Relaxed structures from a DFT study of the etch step (*NH)(*O)SiF2 + HF(g) + HF(g) → (*O)SiF3···*NH2 + HF(g) (HF adding across the Si-N back bond, with a second HF as the proton's relay; once the site has reacted with 1 HF) on amorphous Si2N2O with 1.7 NH2, 3.4 OH and 3.4 NH per nm²

They can include metastable forms, forms that only their symmetry keeps from distorting, and reference structures, such as a clean host or a free molecule. Many lattices were held, and may come from another functional. Learned potentials proposed many of the starting structures, and made any amorphous part.

A slab (4 F, 26 H, 38 N, 17 O and 35 Si atoms), relaxed in r2SCAN+rVV10 with the first 43 atoms held:
120
Lattice="10.922 0 0 0.0679 10.7905 0 0 0 27.5" pbc="T T F"
H 0.708 9.594 6
H 10.115 7.177 6.79
N 0.896 10.101 6.853
H 7.609 5.787 6.981
H 4.85 7.588 7.139
H 3.106 3.447 7.18
H 0.412 4.178 7.151
H 6.426 8.573 7.28
H 3.903 5.499 7.486
H 7.761 3.693 7.649
O 9.733 1.228 7.785
H 4.053 0.94 7.923
N 7.094 8.241 7.956
Si 10.594 10.637 7.956
N 2.712 3.195 8.079
Si 4.576 6.609 8.206
Si 7.427 6.565 8.23
Si 10.137 7.73 8.165
N 9.49 9.339 8.226
N 7.232 0.273 8.261
Si 1.631 9.395 8.302
H 3.095 9.39 8.338
N 7.762 3.069 8.437
Si 1.142 3.917 8.402
H 6.286 0.528 8.525
Si 8.35 1.501 8.583
N 0.922 7.84 8.628
Si 3.59 1.934 8.909
Si 7.85 9.495 8.861
N 6.018 6.035 9.082
N 8.939 6.819 9.06
N 0.775 10.541 9.269
N 3.588 7.161 9.469
O 0.424 2.97 9.571
N 1.164 5.246 9.554
Si 1.85 6.815 9.665
O 4.874 2.335 9.835
O 2.588 1.441 10.069
Si 8.107 3.356 10.133
N 8.503 1.684 10.305
N 9.365 4.446 10.44
Si 9.002 6.091 10.548
Si 0.161 4.258 10.594
Si 1.458 0.433 10.614
N 7.658 9.667 10.615
Si 6.158 5.464 10.719
N 6.69 3.831 10.953
Si 3.834 7.169 11.188
Si 7.781 0.542 11.265
Si 5.574 2.567 11.281
O 10.332 6.607 11.301
N 2.102 7.243 11.349
O 2.443 10.018 11.277
N 7.507 6.331 11.353
O 4.79 5.878 11.491
N 0.435 1.022 11.901
N 6.282 1.122 11.981
O 4.406 8.354 12.149
Si 1.8 8.761 12.077
N 0.135 9.091 12.116
O 4.578 3.374 12.255
N 0.394 4.01 12.34
Si 7.963 9.219 12.324
N 8.806 10.731 12.546
Si 10.414 7.622 12.583
Si 10.473 10.602 12.724
Si 0.816 2.408 12.874
Si 7.958 6.44 12.992
N 8.812 7.917 12.97
N 2.442 2.262 13.303
Si 5.918 0.166 13.44
N 6.633 9.333 13.417
Si 3.674 3.383 13.562
Si 10.666 5.044 13.711
N 8.916 5.171 13.679
N 0.342 6.698 13.731
N 2.327 8.621 13.72
Si 3.989 8.982 13.653
N 4.298 10.696 13.69
O 3.315 4.864 14.114
N 6.811 6.465 14.238
O 10.92 2.135 14.277
Si 3.24 1.133 14.365
O 10.717 10.464 14.353
O 6.585 0.976 14.728
O 6.849 3.668 14.691
Si 6.454 8.107 14.729
N 4.377 2.427 14.814
Si 1.401 7.6 14.771
Si 7.654 5.082 14.912
N 4.794 8.302 14.981
Si 6.008 2.402 15.21
N 0.308 4.531 15.235
Si 0.352 0.874 15.272
N 2.05 0.637 15.459
H 0.136 3.617 15.615
H 4.268 7.703 15.601
H 10.819 9.023 15.567
Si 3.219 5.231 15.687
N 2.39 6.678 15.849
H 0.261 5.249 15.945
O 0.556 8.405 15.915
O 7.391 8.335 16.031
H 2.336 10.699 16.131
F 4.713 5.387 16.243
N 7.973 5.231 16.575
H 7.186 9.095 16.618
O 10.671 1.007 16.735
F 2.686 4.097 16.654
H 2.196 6.97 16.802
H 8.072 6.192 16.892
H 9.719 1.068 16.995
N 6.212 2.523 17.002
H 8.679 4.642 16.997
H 7.157 2.058 17.302
H 6.24 3.513 17.269
H 5.471 2.059 17.524
F 8.294 1.271 17.613
H 7.477 0.205 17.674
F 6.796 10.322 17.671

A slab (2 F, 24 H, 38 N, 17 O and 35 Si atoms), relaxed in r2SCAN+rVV10 with the first 43 atoms held:
116
Lattice="10.922 0 0 0.0679 10.7905 0 0 0 27.5" pbc="T T F"
H 0.708 9.594 6
H 10.115 7.177 6.79
N 0.896 10.101 6.853
H 7.609 5.787 6.981
H 4.85 7.588 7.139
H 3.106 3.447 7.18
H 0.412 4.178 7.151
H 6.426 8.573 7.28
H 3.903 5.499 7.486
H 7.761 3.693 7.649
O 9.733 1.228 7.785
H 4.053 0.94 7.923
N 7.094 8.241 7.956
Si 10.594 10.637 7.956
N 2.712 3.195 8.079
Si 4.576 6.609 8.206
Si 7.427 6.565 8.23
Si 10.137 7.73 8.165
N 9.49 9.339 8.226
N 7.232 0.273 8.261
Si 1.631 9.395 8.302
H 3.095 9.39 8.338
N 7.762 3.069 8.437
Si 1.142 3.917 8.402
H 6.286 0.528 8.525
Si 8.35 1.501 8.583
N 0.922 7.84 8.628
Si 3.59 1.934 8.909
Si 7.85 9.495 8.861
N 6.018 6.035 9.082
N 8.939 6.819 9.06
N 0.775 10.541 9.269
N 3.588 7.161 9.469
O 0.424 2.97 9.571
N 1.164 5.246 9.554
Si 1.85 6.815 9.665
O 4.874 2.335 9.835
O 2.588 1.441 10.069
Si 8.107 3.356 10.133
N 8.503 1.684 10.305
N 9.365 4.446 10.44
Si 9.002 6.091 10.548
Si 0.161 4.258 10.594
Si 1.465 0.429 10.612
N 7.657 9.668 10.61
Si 6.16 5.464 10.72
N 6.689 3.831 10.952
Si 3.834 7.164 11.189
Si 7.774 0.544 11.263
Si 5.57 2.57 11.285
O 10.333 6.607 11.299
O 2.447 10.011 11.271
N 7.508 6.331 11.359
N 2.102 7.237 11.351
O 4.791 5.875 11.491
N 0.453 1.023 11.905
N 6.276 1.122 11.976
Si 1.804 8.756 12.075
N 0.139 9.088 12.109
O 4.399 8.348 12.155
O 4.578 3.368 12.264
N 0.399 4.008 12.338
Si 7.962 9.216 12.31
N 8.809 10.728 12.538
Si 10.413 7.62 12.579
Si 10.475 10.601 12.703
Si 0.842 2.415 12.873
Si 7.961 6.432 13.002
N 8.811 7.917 12.967
N 2.455 2.271 13.347
Si 5.907 0.179 13.439
N 6.622 9.339 13.388
Si 3.721 3.366 13.606
Si 10.657 5.037 13.709
N 8.905 5.158 13.684
N 0.334 6.694 13.73
N 2.323 8.616 13.723
Si 3.985 8.98 13.658
N 4.286 10.691 13.704
O 3.366 4.855 14.148
O 10.921 2.133 14.266
N 6.827 6.478 14.261
O 10.713 10.455 14.339
Si 3.254 1.139 14.407
O 6.599 0.942 14.73
Si 6.458 8.122 14.688
N 4.413 2.392 14.841
O 6.806 3.675 14.763
Si 1.399 7.586 14.768
Si 7.641 5.064 14.939
N 4.803 8.304 14.986
Si 0.353 0.869 15.237
N 0.324 4.525 15.226
Si 6.048 2.356 15.353
N 2.033 0.637 15.495
H 10.827 9.024 15.519
H 0.105 3.621 15.606
H 4.296 7.659 15.577
Si 3.234 5.231 15.715
H 0.233 5.241 15.935
N 2.383 6.674 15.85
O 0.546 8.407 15.904
O 7.439 8.472 15.958
H 2.304 10.662 16.13
H 7.489 9.412 16.162
F 4.705 5.441 16.303
N 8.038 5.26 16.565
O 10.536 1.004 16.674
H 9.575 1.073 16.661
F 2.688 4.1 16.676
H 2.194 6.975 16.801
H 8.406 6.145 16.883
N 6.396 2.317 17.025
H 8.332 4.482 17.135
H 6.211 3.179 17.524
H 6.038 1.541 17.564

A slab (4 F, 26 H, 38 N, 17 O and 35 Si atoms), relaxed in r2SCAN+rVV10 with the first 43 atoms held:
120
Lattice="10.922 0 0 0.0679 10.7905 0 0 0 27.5" pbc="T T F"
H 0.708 9.594 6
H 10.115 7.177 6.79
N 0.896 10.101 6.853
H 7.609 5.787 6.981
H 4.85 7.588 7.139
H 3.106 3.447 7.18
H 0.412 4.178 7.151
H 6.426 8.573 7.28
H 3.903 5.499 7.486
H 7.761 3.693 7.649
O 9.733 1.228 7.785
H 4.053 0.94 7.923
N 7.094 8.241 7.956
Si 10.594 10.637 7.956
N 2.712 3.195 8.079
Si 4.576 6.609 8.206
Si 7.427 6.565 8.23
Si 10.137 7.73 8.165
N 9.49 9.339 8.226
N 7.232 0.273 8.261
Si 1.631 9.395 8.302
H 3.095 9.39 8.338
N 7.762 3.069 8.437
Si 1.142 3.917 8.402
H 6.286 0.528 8.525
Si 8.35 1.501 8.583
N 0.922 7.84 8.628
Si 3.59 1.934 8.909
Si 7.85 9.495 8.861
N 6.018 6.035 9.082
N 8.939 6.819 9.06
N 0.775 10.541 9.269
N 3.588 7.161 9.469
O 0.424 2.97 9.571
N 1.164 5.246 9.554
Si 1.85 6.815 9.665
O 4.874 2.335 9.835
O 2.588 1.441 10.069
Si 8.107 3.356 10.133
N 8.503 1.684 10.305
N 9.365 4.446 10.44
Si 9.002 6.091 10.548
Si 0.161 4.258 10.594
Si 1.465 0.429 10.613
N 7.661 9.66 10.605
Si 6.158 5.462 10.72
N 6.688 3.829 10.954
Si 3.834 7.162 11.191
Si 7.779 0.535 11.251
Si 5.573 2.562 11.279
O 10.335 6.595 11.305
O 2.452 10.011 11.269
N 7.506 6.331 11.357
N 2.103 7.234 11.352
O 4.787 5.868 11.492
N 0.455 1.02 11.906
N 6.265 1.099 11.936
Si 1.808 8.757 12.073
N 0.142 9.08 12.088
O 4.396 8.346 12.16
O 4.59 3.335 12.293
N 0.392 3.999 12.347
Si 7.969 9.218 12.308
N 8.814 10.729 12.529
Si 10.421 7.618 12.578
Si 10.479 10.591 12.698
Si 0.823 2.401 12.896
Si 7.959 6.448 12.997
N 8.818 7.921 12.963
Si 5.892 0.162 13.395
N 2.443 2.27 13.371
N 6.622 9.337 13.378
Si 3.701 3.366 13.614
Si 10.663 5.038 13.718
N 8.912 5.167 13.673
N 0.34 6.694 13.737
N 2.322 8.621 13.726
Si 3.986 8.98 13.667
N 4.277 10.701 13.708
O 3.384 4.868 14.142
O 10.903 2.104 14.286
N 6.83 6.488 14.264
O 10.736 10.417 14.316
Si 3.23 1.13 14.437
O 6.61 0.99 14.627
O 6.786 3.705 14.646
Si 6.483 8.15 14.717
Si 1.399 7.6 14.775
N 4.386 2.411 14.89
Si 7.653 5.077 14.9
N 4.82 8.309 14.98
Si 6.043 2.385 15.191
Si 0.306 0.824 15.269
N 0.242 4.518 15.253
N 2.009 0.657 15.527
H 0.248 3.581 15.607
H 10.77 8.958 15.601
Si 3.293 5.274 15.704
H 4.313 7.788 15.678
H 0.498 5.218 15.93
N 2.395 6.682 15.851
O 0.55 8.384 15.934
O 7.477 8.45 15.963
F 4.767 5.458 16.283
H 7.643 9.361 16.279
H 2.31 10.789 16.264
N 8.057 5.111 16.566
O 10.472 0.892 16.678
F 2.724 4.143 16.657
H 9.01 4.806 16.748
H 9.545 0.573 16.798
H 2.2 6.975 16.804
N 6.533 2.367 16.937
H 7.265 1.593 17.041
H 7.943 6.032 16.982
F 7.929 0.155 17.104
H 6.917 3.283 17.21
H 6.63 10.671 17.481
H 5.781 2.079 17.565
F 5.662 10.69 17.64

A slab (2 F, 24 H, 38 N, 17 O and 35 Si atoms), relaxed in r2SCAN+rVV10 with the first 43 atoms held:
116
Lattice="10.922 0 0 0.0679 10.7905 0 0 0 27.5" pbc="T T F"
H 0.708 9.594 6
H 10.115 7.177 6.79
N 0.896 10.101 6.853
H 7.609 5.787 6.981
H 4.85 7.588 7.139
H 3.106 3.447 7.18
H 0.412 4.178 7.151
H 6.426 8.573 7.28
H 3.903 5.499 7.486
H 7.761 3.693 7.649
O 9.733 1.228 7.785
H 4.053 0.94 7.923
N 7.094 8.241 7.956
Si 10.594 10.637 7.956
N 2.712 3.195 8.079
Si 4.576 6.609 8.206
Si 7.427 6.565 8.23
Si 10.137 7.73 8.165
N 9.49 9.339 8.226
N 7.232 0.273 8.261
Si 1.631 9.395 8.302
H 3.095 9.39 8.338
N 7.762 3.069 8.437
Si 1.142 3.917 8.402
H 6.286 0.528 8.525
Si 8.35 1.501 8.583
N 0.922 7.84 8.628
Si 3.59 1.934 8.909
Si 7.85 9.495 8.861
N 6.018 6.035 9.082
N 8.939 6.819 9.06
N 0.775 10.541 9.269
N 3.588 7.161 9.469
O 0.424 2.97 9.571
N 1.164 5.246 9.554
Si 1.85 6.815 9.665
O 4.874 2.335 9.835
O 2.588 1.441 10.069
Si 8.107 3.356 10.133
N 8.503 1.684 10.305
N 9.365 4.446 10.44
Si 9.002 6.091 10.548
Si 0.161 4.258 10.594
Si 1.465 0.429 10.612
N 7.656 9.668 10.61
Si 6.16 5.464 10.72
N 6.689 3.831 10.951
Si 3.834 7.164 11.189
Si 7.774 0.544 11.263
Si 5.57 2.57 11.285
O 10.333 6.607 11.299
O 2.448 10.01 11.271
N 7.508 6.331 11.358
N 2.102 7.237 11.351
O 4.79 5.875 11.491
N 0.454 1.023 11.905
N 6.276 1.121 11.976
Si 1.804 8.756 12.075
N 0.138 9.088 12.109
O 4.399 8.348 12.154
O 4.578 3.369 12.265
N 0.399 4.008 12.338
Si 7.962 9.216 12.311
N 8.809 10.728 12.538
Si 10.413 7.621 12.579
Si 10.475 10.601 12.703
Si 0.843 2.415 12.874
Si 7.961 6.432 13.001
N 8.811 7.917 12.967
N 2.456 2.272 13.348
Si 5.907 0.18 13.44
N 6.622 9.339 13.389
Si 3.722 3.366 13.607
Si 10.658 5.037 13.708
N 8.907 5.158 13.684
N 0.336 6.694 13.729
N 2.323 8.617 13.723
Si 3.985 8.981 13.657
N 4.286 10.692 13.704
O 3.366 4.855 14.149
O 10.919 2.134 14.266
N 6.826 6.477 14.26
O 10.713 10.456 14.34
Si 3.254 1.14 14.408
O 6.6 0.944 14.729
Si 6.456 8.121 14.688
N 4.416 2.393 14.842
O 6.817 3.674 14.769
Si 1.4 7.587 14.768
Si 7.645 5.067 14.941
N 4.801 8.304 14.985
Si 0.352 0.871 15.238
N 0.321 4.526 15.227
Si 6.052 2.357 15.355
N 2.033 0.639 15.496
H 10.831 9.029 15.515
H 0.103 3.622 15.605
H 4.292 7.663 15.578
Si 3.235 5.232 15.716
H 0.226 5.241 15.936
N 2.382 6.674 15.851
O 0.546 8.409 15.902
O 7.435 8.465 15.962
H 2.303 10.661 16.128
H 7.485 9.403 16.174
F 4.706 5.442 16.301
N 8.04 5.283 16.566
O 10.535 1.005 16.674
H 9.574 1.066 16.662
F 2.688 4.102 16.677
H 2.184 6.968 16.803
H 8.358 6.192 16.874
N 6.398 2.318 17.026
H 8.392 4.529 17.134
H 6.246 3.19 17.519
H 6.018 1.558 17.574

A slab (2 F, 24 H, 38 N, 17 O and 35 Si atoms), relaxed in r2SCAN+rVV10 with the first 43 atoms held:
116
Lattice="10.922 0 0 0.0679 10.7905 0 0 0 27.5" pbc="T T F"
H 0.708 9.594 6
H 10.115 7.177 6.79
N 0.896 10.101 6.853
H 7.609 5.787 6.981
H 4.85 7.588 7.139
H 3.106 3.447 7.18
H 0.412 4.178 7.151
H 6.426 8.573 7.28
H 3.903 5.499 7.486
H 7.761 3.693 7.649
O 9.733 1.228 7.785
H 4.053 0.94 7.923
N 7.094 8.241 7.956
Si 10.594 10.637 7.956
N 2.712 3.195 8.079
Si 4.576 6.609 8.206
Si 7.427 6.565 8.23
Si 10.137 7.73 8.165
N 9.49 9.339 8.226
N 7.232 0.273 8.261
Si 1.631 9.395 8.302
H 3.095 9.39 8.338
N 7.762 3.069 8.437
Si 1.142 3.917 8.402
H 6.286 0.528 8.525
Si 8.35 1.501 8.583
N 0.922 7.84 8.628
Si 3.59 1.934 8.909
Si 7.85 9.495 8.861
N 6.018 6.035 9.082
N 8.939 6.819 9.06
N 0.775 10.541 9.269
N 3.588 7.161 9.469
O 0.424 2.97 9.571
N 1.164 5.246 9.554
Si 1.85 6.815 9.665
O 4.874 2.335 9.835
O 2.588 1.441 10.069
Si 8.107 3.356 10.133
N 8.503 1.684 10.305
N 9.365 4.446 10.44
Si 9.002 6.091 10.548
Si 0.161 4.258 10.594
Si 1.464 0.43 10.613
N 7.653 9.668 10.608
Si 6.16 5.464 10.72
N 6.69 3.832 10.951
Si 3.835 7.164 11.188
Si 7.772 0.545 11.261
Si 5.571 2.572 11.284
O 10.334 6.604 11.3
O 2.448 10.012 11.273
N 7.508 6.331 11.358
N 2.103 7.237 11.351
O 4.791 5.875 11.491
N 0.449 1.021 11.906
N 6.277 1.125 11.976
Si 1.805 8.756 12.075
N 0.139 9.087 12.105
O 4.403 8.348 12.151
O 4.574 3.374 12.257
N 0.392 4.005 12.342
Si 7.961 9.217 12.308
N 8.808 10.728 12.534
Si 10.413 7.622 12.578
Si 10.471 10.597 12.7
Si 0.836 2.411 12.879
Si 7.957 6.435 13.002
N 8.81 7.919 12.965
N 2.453 2.268 13.335
Si 5.915 0.186 13.443
N 6.626 9.344 13.392
Si 3.712 3.369 13.595
Si 10.653 5.04 13.708
N 8.902 5.164 13.689
N 0.334 6.698 13.731
N 2.328 8.616 13.723
Si 3.992 8.98 13.654
N 4.294 10.692 13.699
O 3.346 4.854 14.143
O 10.929 2.117 14.281
N 6.818 6.479 14.255
O 10.703 10.439 14.337
Si 3.258 1.139 14.392
O 6.605 0.958 14.728
O 6.772 3.681 14.734
Si 6.462 8.125 14.689
N 4.4 2.402 14.834
Si 1.403 7.585 14.768
Si 7.631 5.053 14.93
N 4.805 8.305 14.987
Si 0.356 0.839 15.232
N 0.315 4.522 15.229
Si 6.031 2.362 15.348
N 2.044 0.61 15.477
H 10.818 9.007 15.543
H 10.931 3.628 15.576
H 4.296 7.651 15.565
Si 3.218 5.22 15.712
H 0.126 5.227 15.933
N 2.386 6.671 15.851
O 0.565 8.412 15.913
O 7.45 8.476 15.953
H 2.31 10.561 16.013
H 7.631 9.414 16.071
F 4.694 5.411 16.298
N 8.107 5.182 16.54
O 10.483 0.9 16.646
F 2.678 4.093 16.686
H 2.176 6.957 16.802
N 6.299 2.333 17.035
H 8.26 6.09 16.955
H 7.814 4.475 17.199
H 0.074 1.16 17.414
H 6.427 1.434 17.478
H 5.704 2.918 17.605
